Simulation summary

Within r²SCAN+rVV10, melt-quenched amorphous (HfO2)0.58(GeO2)0.3(SiO2)0.12 (remark: a learned potential made the glass; this method failed its lab check; its conductivities tend to be low) is found to have a 600 K thermal conductivity by the Allen-Feldman (AF) method of 0.763 W/m·K.

melt-quenched amorphous 77.5SnO2·10.5SiO2·4.7Al2O3·7.3WO3 was studied in r²SCAN+rVV10 (remark: a learned potential made the glass; this method failed its lab check; its conductivities tend to be low), where its 600 K thermal conductivity by the Allen-Feldman (AF) method equals 0.779 W/m·K.

Within r²SCAN+rVV10, amorphous Hf69Sr31 oxide (remark: a learned potential made the glass; this method failed its lab check; its conductivities tend to be low) is found to have a 100 K thermal conductivity by the Allen-Feldman (AF) method of 0.377 W/m·K, a 150 K thermal conductivity by the Allen-Feldman (AF) method of 0.498 W/m·K, a 200 K thermal conductivity by the Allen-Feldman (AF) method of 0.586 W/m·K, a 250 K thermal conductivity by the Allen-Feldman (AF) method of 0.648 W/m·K, a 400 K thermal conductivity by the Allen-Feldman (AF) method of 0.746 W/m·K and a 500 K thermal conductivity by the Allen-Feldman (AF) method of 0.775 W/m·K.

Within r²SCAN+rVV10, melt-quenched amorphous Ge28Sb14Te34Se24 (remark: a learned potential made the glass; this method failed its lab check; its conductivities tend to be low) is found to have a 600 K thermal conductivity by the Allen-Feldman (AF) method of 0.153 W/m·K.

Within r²SCAN+rVV10, melt-quenched amorphous (TiO2)0.61(SiO2)0.39 (remark: a learned potential made the glass; this method failed its lab check; its conductivities tend to be low) is found to have a 100 K thermal conductivity by the Allen-Feldman (AF) method of 0.468 W/m·K, a 150 K thermal conductivity by the Allen-Feldman (AF) method of 0.655 W/m·K, a 200 K thermal conductivity by the Allen-Feldman (AF) method of 0.788 W/m·K, a 250 K thermal conductivity by the Allen-Feldman (AF) method of 0.887 W/m·K, a 400 K thermal conductivity by the Allen-Feldman (AF) method of 1.06 W/m·K and a 500 K thermal conductivity by the Allen-Feldman (AF) method of 1.12 W/m·K.

melt-quenched amorphous Zr0.85La0.15O1.172N0.502 was studied in r²SCAN+rVV10 (remark: a learned potential made the glass; this method failed its lab check; its conductivities tend to be low), where its 600 K thermal conductivity by the Allen-Feldman (AF) method equals 1.05 W/m·K.

Within r²SCAN+rVV10, melt-quenched amorphous 31.2Nb2O5·61.1HfO2·7.6Ta2O5 (remark: a learned potential made the glass; this method failed its lab check; its conductivities tend to be low) is found to have a 100 K thermal conductivity by the Allen-Feldman (AF) method of 0.371 W/m·K, a 150 K thermal conductivity by the Allen-Feldman (AF) method of 0.512 W/m·K, a 200 K thermal conductivity by the Allen-Feldman (AF) method of 0.620 W/m·K, a 250 K thermal conductivity by the Allen-Feldman (AF) method of 0.700 W/m·K, a 400 K thermal conductivity by the Allen-Feldman (AF) method of 0.835 W/m·K and a 500 K thermal conductivity by the Allen-Feldman (AF) method of 0.879 W/m·K.

melt-quenched amorphous Ge30Si12As28Se30 was studied in r²SCAN+rVV10 (remark: a learned potential made the glass; this method failed its lab check; its conductivities tend to be low), where its 600 K thermal conductivity by the Allen-Feldman (AF) method equals 0.200 W/m·K.

amorphous Bi53Pb28Al19 oxide was studied in r²SCAN+rVV10 (remark: a learned potential made the glass; this method failed its lab check; its conductivities tend to be low), where its 600 K thermal conductivity by the Allen-Feldman (AF) method equals 0.476 W/m·K.

amorphous La63Ti37 oxide was studied in r²SCAN+rVV10 (remark: a learned potential made the glass; this method failed its lab check; its conductivities tend to be low), where its 600 K thermal conductivity by the Allen-Feldman (AF) method equals 0.885 W/m·K.

Within r²SCAN+rVV10, melt-quenched amorphous 78.8SnO2·21.2Ga2O3 (remark: a learned potential made the glass; this method failed its lab check; its conductivities tend to be low) is found to have a 100 K thermal conductivity by the Allen-Feldman (AF) method of 0.442 W/m·K, a 150 K thermal conductivity by the Allen-Feldman (AF) method of 0.598 W/m·K, a 200 K thermal conductivity by the Allen-Feldman (AF) method of 0.706 W/m·K, a 250 K thermal conductivity by the Allen-Feldman (AF) method of 0.782 W/m·K, a 400 K thermal conductivity by the Allen-Feldman (AF) method of 0.903 W/m·K and a 500 K thermal conductivity by the Allen-Feldman (AF) method of 0.940 W/m·K.

Within r²SCAN+rVV10, melt-quenched amorphous C91H9 (at.%, mass density 3.464 g cm⁻³) (remark: a learned potential made the glass; the glass is under strong stress; this method failed its lab check; its conductivities tend to be low) is found to have a 600 K thermal conductivity by the Allen-Feldman (AF) method of 4.29 W/m·K.

Within r²SCAN+rVV10, melt-quenched amorphous 80.2ZrO2·7Al2O3·12.8SiO2 (remark: a learned potential made the glass; this method failed its lab check; its conductivities tend to be low) is found to have a 100 K thermal conductivity by the Allen-Feldman (AF) method of 0.466 W/m·K, a 150 K thermal conductivity by the Allen-Feldman (AF) method of 0.669 W/m·K, a 200 K thermal conductivity by the Allen-Feldman (AF) method of 0.815 W/m·K, a 250 K thermal conductivity by the Allen-Feldman (AF) method of 0.919 W/m·K, a 400 K thermal conductivity by the Allen-Feldman (AF) method of 1.08 W/m·K and a 500 K thermal conductivity by the Allen-Feldman (AF) method of 1.13 W/m·K.

melt-quenched amorphous 62.9SnO2·14.3Ga2O3·22.9SiO2 was studied in r²SCAN+rVV10 (remark: a learned potential made the glass; this method failed its lab check; its conductivities tend to be low), where its 100 K thermal conductivity by the Allen-Feldman (AF) method equals 0.413 W/m·K, its 150 K thermal conductivity by the Allen-Feldman (AF) method equals 0.554 W/m·K, its 200 K thermal conductivity by the Allen-Feldman (AF) method equals 0.648 W/m·K, its 250 K thermal conductivity by the Allen-Feldman (AF) method equals 0.714 W/m·K, its 400 K thermal conductivity by the Allen-Feldman (AF) method equals 0.817 W/m·K and its 500 K thermal conductivity by the Allen-Feldman (AF) method equals 0.849 W/m·K.

Within r²SCAN+rVV10, amorphous Sn70Ge30 oxide (remark: a learned potential made the glass; this method failed its lab check; its conductivities tend to be low) is found to have a 600 K thermal conductivity by the Allen-Feldman (AF) method of 0.809 W/m·K.

Within r²SCAN+rVV10, amorphous Ta50La25Nb25 oxide (remark: a learned potential made the glass; this method failed its lab check; its conductivities tend to be low) is found to have a 100 K thermal conductivity by the Allen-Feldman (AF) method of 0.356 W/m·K, a 150 K thermal conductivity by the Allen-Feldman (AF) method of 0.472 W/m·K, a 200 K thermal conductivity by the Allen-Feldman (AF) method of 0.556 W/m·K, a 250 K thermal conductivity by the Allen-Feldman (AF) method of 0.617 W/m·K, a 400 K thermal conductivity by the Allen-Feldman (AF) method of 0.720 W/m·K and a 500 K thermal conductivity by the Allen-Feldman (AF) method of 0.754 W/m·K.